Simulation summary

## Ag4MgGe (space group P-6m2)
SevenNet-l3i5 (machine-learned potential) results
elastic constant C11: 96.13 GPa
elastic constant C12: 76.02 GPa
elastic constant C13: 51.66 GPa
elastic constant C33: 123.7 GPa
elastic constant C44: 0.03 GPa

## AuAgGa2 (space group Fm-3m)
MACE-MPA-0 (machine-learned potential) results
elastic constant C11: 67.07 GPa
elastic constant C12: 71.46 GPa
elastic constant C44: -1.35 GPa

## BiAlSe2Te (space group R3m)
PET-MAD-S 1.6+D3(BJ) (machine-learned potential) results
elastic constant C11: 47.86 GPa
elastic constant C12: 67.19 GPa
elastic constant C13: 17.28 GPa
elastic constant C33: 30.18 GPa
elastic constant C44: 5.63 GPa

## FeCoPd2 (space group Fm-3m), at the lattice parameters of FeCoMn2
PET-OMat-S (machine-learned potential) results
elastic constant C11: 333.2 GPa
elastic constant C12: 464.9 GPa
elastic constant C44: 239.7 GPa

## CdSb2TiS6 (space group R3)
SevenNet-l3i5 (machine-learned potential) results
elastic constant C11: 53.30 GPa
elastic constant C12: 35.55 GPa
elastic constant C13: 20.17 GPa
elastic constant C33: 46.32 GPa
elastic constant C44: 2.69 GPa

## CaZnO2 (space group P-4m2)
rigid-ion Morse (force field) results
remark: doubtful: it relaxed to a cell whose proportions differ from the given one's by over 8%
elastic constant C11: 189.4 GPa
elastic constant C12: 213.9 GPa
elastic constant C13: 60.98 GPa
elastic constant C33: 64.33 GPa
elastic constant C44: -0.47 GPa

## Ag5FBr4 (space group I4/mmm)
GFN1-xTB (tight binding) results
elastic constant C11: 66.83 GPa
elastic constant C12: 46.03 GPa
elastic constant C13: 38.08 GPa
elastic constant C33: 74.63 GPa
elastic constant C44: -8.95 GPa

## Na4BN2Cl (space group P4/mmm)
PET-OMat-S (machine-learned potential) results
elastic constant C11: 49.46 GPa
elastic constant C12: 16.01 GPa
elastic constant C13: 0.00 GPa
elastic constant C33: -0.09 GPa
elastic constant C44: 0.16 GPa